With r²SCAN, we obtain for tetragonal HfMn2Pt9 (#123) a nearest neighbours (Mn–Pt) of 2.75 Å, a nearest neighbours (Pt–Pt) of 2.77 Å and a nearest neighbours (Hf–Pt) of 2.79 Å. With r2SCAN+rVV10, we obtain for C17H10Br2F2N6 (P21/m) a nearest neighbours (C–H) of 1.08 Å, a nearest neighbours (N–N) of 1.29 Å, a nearest neighbours (C–F) of 1.33 Å, a nearest neighbours (C–N) of 1.36 Å, a nearest neighbours (C–C) of 1.38 Å and a nearest neighbours (C–Br) of 1.90 Å. Calculations on monoclinic Ti27CuP16 (#8) with r²SCAN yield a nearest neighbours (Cu–P) of 2.30 Å and a nearest neighbours (Ti–P) of 2.39 Å. With r2SCAN+U+rVV10, we obtain for lithiophorite (LiMn3Al2O6(OH)6) a nearest neighbours (O–H) of 0.97 Å, a nearest neighbours (Al–O) of 1.88 Å, a nearest neighbours (Mn–O) of 1.88 Å and a nearest neighbours (Li–O) of 2.06 Å. Calculations on monoclinic La2Si3O9 (#12) with r²SCAN yield a nearest neighbours (Si–O) of 1.59 Å and a nearest neighbours (La–O) of 2.38 Å. With r2SCAN+rVV10, we obtain for monoclinic C10H16ClNO4 (#11) a nearest neighbours (H–N) of 1.03 Å, a nearest neighbours (C–H) of 1.08 Å, a nearest neighbours (C–C) of 1.39 Å and a nearest neighbours (O–Cl) of 1.44 Å. With r²SCAN, we obtain for tetragonal RhPt6Cu2 (#136) a nearest neighbours (Rh–Pt) of 2.68 Å and a nearest neighbours (Pt–Cu) of 2.71 Å. Calculations on orthorhombic Sc3Cu2Ga2 (#71) with r²SCAN yield a nearest neighbours (Cu–Cu) of 2.37 Å, a nearest neighbours (Cu–Ga) of 2.49 Å and a nearest neighbours (Sc–Cu) of 2.76 Å. With r²SCAN, we obtain for orthorhombic LaAgGa (#44) a nearest neighbours (Ag–Ga) of 2.73 Å and a nearest neighbours (La–Ga) of 3.18 Å. Calculations on hexagonal Y2Co3Si (#194) with r²SCAN yield a nearest neighbours (Co–Co) of 2.48 Å, a nearest neighbours (Co–Si) of 2.60 Å and a nearest neighbours (Y–Co) of 2.99 Å. Calculations on hexagonal Mg6IrIn2 (#189) with r²SCAN yield a nearest neighbours (Mg–Ir) of 2.66 Å and a nearest neighbours (Mg–In) of 3.06 Å. With r²SCAN, we obtain for orthorhombic SrCoHf2N4 (#63) a nearest neighbours (Co–N) of 1.92 Å, a nearest neighbours (Hf–N) of 2.12 Å and a nearest neighbours (Sr–N) of 2.55 Å. Calculations on triclinic ordered In0.7Ga0.3 (#2) with r²SCAN yield a nearest neighbours (In–Ga) of 2.80 Å and a nearest neighbours (In–In) of 2.98 Å. With r2SCAN+U, we obtain for monoclinic Mn3OF5 (#12) a nearest neighbours (Mn–O) of 1.89 Å and a nearest neighbours (Mn–F) of 2.00 Å. With r²SCAN, we obtain for HfCoGe2 (P4/nmm) a nearest neighbours (Co–Ge) of 2.35 Å, a nearest neighbours (Ge–Ge) of 2.70 Å and a nearest neighbours (Hf–Ge) of 2.81 Å. With r²SCAN, we obtain for orthorhombic YCuGa2 (#65) a nearest neighbours (Cu–Ga) of 2.37 Å and a nearest neighbours (Y–Cu) of 3.11 Å. With r²SCAN, we obtain for monoclinic BaAgCrSe3 (#11) a nearest neighbours (Cr–Se) of 2.50 Å, a nearest neighbours (Ag–Se) of 2.60 Å and a nearest neighbours (Ba–Se) of 3.27 Å. Calculations on cubic CsPaS3 (#221) with r2SCAN+rVV10 yield a nearest neighbours (Pa–S) of 2.63 Å and a nearest neighbours (Cs–S) of 3.72 Å. Calculations on Ca4Y2Al7Cr2SiO24 (P1) with r2SCAN+U yield a nearest neighbours (Si–O) of 1.63 Å, a nearest neighbours (Al–O) of 1.73 Å, a nearest neighbours (Cr–O) of 1.81 Å, a nearest neighbours (Y–O) of 2.25 Å and a nearest neighbours (Ca–O) of 2.28 Å. Calculations on tetragonal TiCoPd2 (#123) with r²SCAN yield a nearest neighbours (Pd–Pd) of 2.69 Å and a nearest neighbours (Ti–Co) of 2.69 Å. With r2SCAN+rVV10, we obtain for monoclinic Cs3Ce2DyS6 (#12) a nearest neighbours (Dy–S) of 2.78 Å, a nearest neighbours (Ce–S) of 2.87 Å and a nearest neighbours (Cs–S) of 3.47 Å. With r2SCAN+rVV10, we obtain for monoclinic GaPuCl5 (#15) a nearest neighbours (Ga–Cl) of 2.33 Å and a nearest neighbours (Pu–Cl) of 2.70 Å. Calculations on YCuSb (P-6m2) with r²SCAN yield a nearest neighbours (Cu–Sb) of 2.48 Å and a nearest neighbours (Y–Sb) of 3.23 Å. With r²SCAN, we obtain for orthorhombic ThRuH3 (#63) a nearest neighbours (Ru–H) of 1.71 Å and a nearest neighbours (Th–H) of 2.43 Å.